Calculated properties

With r²SCAN+D3(BJ)-ATM, we obtain for CCl2F3I [Cmce] (uniaxial [001] strain of -1.2%) a calculated E_gap of 2.52 eV.

With PET-OMat-S (machine-learned potential), we obtain for Mg6Zn4Se2TeS7 [Pm] a formation enthalpy of -1.04 eV/atom.

With r²SCAN+D3(BJ), we obtain for LaSnTe3 [P-31m] a mean atomic volume of 38.6 A^3/atom.

With SOGGA, we obtain for Fe2Pd3Pt2Ni [Amm2] a net magnetic moment μ of 0.97 μ_B/atom.

With PBEsol+DMFT, we obtain for Co3AsO8 [R-3m] (under an applied pressure of 20 GPa) a maximum dynamically screened moment of a d shell in the paramagnetic state of 0.571 Bohr magnetons, a largest instantaneous d-shell moment m_inst of 1.387 Bohr magnetons and a quasi-particle mass in units of the bare band mass of 2.012.

With rVV10, we obtain for C8O4Se2 [Pnnm] an electron effective mass of 2.00 m_0.

With SG4, we obtain for Ga4Al2As3Bi3 [P3m1] a formation enthalpy of -0.01 eV/atom.

Calculations on Pd5Zn3 [Cmmm] (-1.5% biaxial strain in the (010) plane) with r2SCAN meta-GGA yield a d_max from Pd to its first coordination shell of 3.000 angstrom and an out-of-plane strain ε⊥ for the (010) orientation of 1.768 %.

Calculations on Al4N3P [Cm] with r2SCAN meta-GGA yield a mean atomic volume of 12.6 A^3/atom.

With HSE06 hybrid DFT, we obtain for CuScBrI3 [P1] a calculated E_gap of 3.56 eV.

With OFR2, we obtain for Pb3Cd3S2Se4 [P-3m1] a formation enthalpy of -0.62 eV/atom.

Calculations on Ni3Li [I4/mmm] with vdW-DF yield a net magnetic moment μ of 0.31 μ_B/atom.

Calculations on SnVF5 [Immm] (↑↓↑↓ spin stacking of (001) planes) with LDA+U (remark: doubtful: it includes the strain energy of another functional's geometry) yield a total energy referenced to the ferromagnetically initialised calculation of 2.29 meV per V atom.

Calculations on Ti3FeAl4 [P4/mmm] with PBEsol+DMFT yield a maximum dynamically screened moment of a d shell in the paramagnetic state of 0.313 Bohr magnetons, a largest instantaneous d-shell moment m_inst of 1.673 Bohr magnetons and a quasi-particle mass in units of the bare band mass of 1.366.

Calculations on Cd3Be2Se4Te [Imm2] with r2SCAN meta-GGA yield an electron effective mass of 0.16 m_0.

With evGW@r²SCAN, we obtain for mercury(I) iodide (HgI) [I4/mmm] (under an applied pressure of 2 GPa) a calculated direct band gap of 2.986 eV.